DFT results

- ordered Mg0.25Cd0.25Zn0.5O (space group P3m1), (11-20) surface, 8.2 Å film: DFT-LDA EA 4.8 eV
- InGaSb2 (space group P3m1): r2SCAN meta-GGA a-axis lattice constant 4.475 Å, c lattice constant 7.398 Å
- AlNbN2 (space group R-3m), (11-20) surface, 4.3 Å film: DFT-LDA DOS within ~0.2 eV of EF 0.342 states/eV per atom
- ordered GaP0.75As0.25 (space group R-3m), Si-on-As substitution, 1 in 4: vdW-DF2 (remark: doubtful: it includes the strain energy of another functional's geometry) energy of substitution 0.8 eV